Formula; System; Functional; Remark; Solute binding energy at the most stable site relative to a substitutional site in bulk CoSi₂, negative if bound [eV]
Si-terminated CoSi₂(111)/Ta-terminated TaN(0001) (WC type) coincidence interface with Mn on the Co site; Γ = 1/0.86 atoms/nm², 7:12 interface supercell, twisted by 10.9°, TaN lattice strained -2.2% and -2.2%; DFT (PBEsol); "not checked against measurements; an idealized interface, with no sites tried inside the TaN"; -0.79